Within LDA, PdRu6Sn4 in P3m1 (at 9 GPa) is found to have a net magnetization of 0.00 μB/atom.